Calculated properties

ordered Mg2PdGa0.5Al0.5 (P-6m2, no. 187) was studied in r2SCAN meta-GGA, where its elastic constant C11 equals 159 GPa, its elastic constant C12 equals 76.0 GPa, its elastic constant C13 equals 42.2 GPa, its elastic constant C33 equals 110 GPa and its elastic constant C44 equals 47.9 GPa.